Computed values

Q: What does PBEsol give for ZnTiO₃ in C2/m (remark: doubtful)?
A: The electron effective mass m* is 2.65 m0.

Task: estimate the PBE+D4 result for In₃AlGa₂P₆ in P31m (+2% biaxial strain in the (0001) plane).
Answer: electron effective mass m* 0.14 m0

Q: What does PBEsol give for a free-standing 2D crystal of SbNbC₂ (+2.4% uniaxial strain in its plane, at right angles to a shortest lattice vector, other dimensions held)?
A: The electron effective mass m* is 0.30 m0.

Task: estimate the PBE result for α-cristobalite SiO₂ in P4₁2₁2 (+1.2% uniaxial strain along [100]).
Answer: electron effective mass m* 0.78 m0
Experimentally, SiO2 (amorphous) has an electron mass of 0.5 m_e (film, tunnelling effective mass, thermally grown thin oxide, Fowler-Nordheim tunnelling).

Task: estimate the PBE+D3(BJ) result for Ga5Al3Se8 in P3m1.
Answer: electron effective mass m* 0.49 m0

Q: What does LDA give for ScB₆N₇ in Fmm2 (on the lattice of AlB6N7)?
A: The electron effective mass m* is 0.69 m0.

Q: What does PBE give for ZrSi₅C₆ in P3m1?
A: The electron effective mass m* is 0.77 m0.

Task: estimate the PBE+D4 result for TlCu₇O₄ in C2/m.
Answer: electron effective mass m* 0.18 m0

Q: What does PBEsol give for Zn₂Sn₂GeO₈ in C2/m?
A: The electron effective mass m* is 0.21 m0.

Q: What does PBEsol give for Mg5ZnS6 in C2/m (+2% uniaxial strain along [100])?
A: The electron effective mass m* is 0.38 m0.

Task: estimate the PBEsol result for MgCdZn₂O₄ in P1.
Answer: electron effective mass m* 0.18 m0

Task: estimate the PBEsol result for a free-standing 2D crystal of MoSTe (-1% uniaxial strain along a shortest lattice vector) (remark: doubtful).
Answer: electron effective mass m* 0.67 m0